Computed values

According to r2SCAN on HSE06 geometries, the N–Ti complex (N_{O}–Ti_{In}) in bixbyite indium sesquioxide (charge +1, spin 1/2, on the In site with 6 O at a mean 2.19 Å, about C1 symmetry, nucleus: In with 5 O at 2.09 to 2.20 Å and 1 N at 2.50 Å, 2.5 Å from the atom with the most spin) (remark: this charge is never the stable one) has a quadrupole coupling eQVzz/h of ¹¹⁵In of -98.9 MHz and a net spin on the atom (in its Voronoi cell) of 0.007 electrons. According to DD-PBE0 on HSE06 geometries, the Li–F complex (Li_{Zn}–Fᵢ) in InGaZnO₄ (IGZO) (#10) (Ga and Zn ordered in rows, charge -1, spin 1/2, about C1 symmetry, nucleus: In with 6 O at 2.14 to 2.23 Å, 5.04 Å from the atom with the most spin) (remark: the sign means little, as η is near 1) has a quadrupole coupling eQVzz/h of ¹¹⁵In of -155 MHz.